First-principles data

Crystal, Symmetry, Method, Slope of E_g versus pressure [meV/GPa], Computed band gap volume deformation potential [eV], Computed derivative of the smallest direct gap with respect to ln V [eV], Hydrostatic bulk modulus [GPa]
GaTeF, Pm, r²SCAN+rVV10, -90.2, 1.79, 1.24, 19.9